PBEsol predicts that PbAl2ZrO6 in P4/mmm has an E_f of -2.6 eV atom⁻¹. PBEsol predicts that LaSr4 in R-3m has an E_f of 0.1 eV atom⁻¹. PBE gives KNi4Pb2 intermetallic in I4/mcm, No. 140 an E_f of 0.1 eV atom⁻¹. PBE gives HfTi2VSi4 (hafnium titanium vanadium silicide) in Pmm2, No. 25 an E_f of -0.4 eV atom⁻¹. PBE gives spinel MgSc2Se4 an E_f of -1.6 eV atom⁻¹. PBE gives LiNi6Si4 (lithium nickel silicide) in R-3m, No. 166 an E_f of -0.5 eV atom⁻¹. rev-vdW-DF2 gives PtPdTe2S2 in Pm an E_f of -0.4 eV atom⁻¹. PBEsol predicts that Cr6PSb5 in R32 has an E_f of 0.1 eV atom⁻¹. MACE-MPA-0 (machine-learned potential) gives BaPb2Sn3O9 in P4/mmm an E_f of -1.8 eV atom⁻¹. MACE-MPA-0 (machine-learned potential) gives Al8Te3Se3S2 in P3m1 (remark: doubtful: it includes the strain energy of another functional's geometry) an E_f of -0.6 eV atom⁻¹. PBE gives FeZnSSe in Cm, No. 8 an E_f of -0.4 eV atom⁻¹. PBEsol gives SnPbSi2Ge4 in I-4, No. 82 an E_f of 0.1 eV atom⁻¹.